Calculated properties

[r²SCAN] Hf1 O4 Zr1 (Pc), interstitial Au (Au_i) diffusion, an ordered alloy, path: the lowest for long-range travel along one line, charge +3 (remark: depends on the cell's size; not checked against measurements): migration barrier = 1.87 eV
[r²SCAN] Al3 Sc1 (Pm-3m), Ta diffusion by exchange with a vacancy, on Al's site, paired with a vacancy of Al (remark: not checked against measurements; sensitive to the numerical settings; activation energies built on it missed their lab check): migration barrier (in all three dimensions) = 1.55 eV, top of the highest hop in which the guest moves (above the lowest guest-vacancy pair) = 1.55 eV
[GGA-PBEsol] 4H-SiC (P63mc), diffusion of the P_Si-V_Si complex, path: the lowest for long-range travel within one plane, charge -2 (remark: not checked against measurements): migration barrier = 3.00 eV
[r²SCAN] Al_ad on Al/Li-terminated L1_2-Al3Li(110), top atoms shifted to the lowest form found in the cut's own cell (remark: this method missed its lab check on pure metals' adatoms; its lowest form is Al on Li's site plus Li adatom; this form of the face wouldn't be stable in equilibrium): migration barrier (along [001]) = 0.19 eV, activation energy of diffusion, formation plus migration (along [001], stoichiometric crystal at 300 °C) = 0.68 eV, migration barrier counted from the lowest metastable state on its path (along [001]) = 0.09 eV, saddle-point energy relative to the unreconstructed defect (along [001]) = 0.09 eV, migration barrier (across [001]) = 0.50 eV, activation energy of diffusion, formation plus migration (across [001], stoichiometric crystal at 300 °C) = 0.99 eV